Simulation summary

formula; case; theory; remark; result
freestanding ZnO thin film with (101̄0) orientation and 6 cation layers derived from the wurtzite structure (P63mc); 2×1 cell, bare, doped with 1 Ga for Zn and 1 N for O per 34 Å² cell, dopants in the middle layers; one-shot HSE06 on r²SCAN+rVV10 orbitals and geometries; not checked against measurements; solution energy (taking up β-Ga2O3 and NH3 and giving off wurtzite ZnO and H2O) 1.330 eV per Ga
free-standing (110)-cut membrane of rutile-structured TiO₂ (P42/mnm) comprising 6 cationic layers; 2×1 cell, bare, doped with 2 Ga for Ti and 1 O vacancy per 38 Å² cell, dopants in the outermost cation layer; r²SCAN on r²SCAN+rVV10 geometries; not checked against measurements; "solution energy (taking up β-Ga2O3 and giving off rutile TiO2) 0.626 eV per Ga; change in vacuum-level offset upon doping (face nearer the dopants minus far face) -0.34 eV"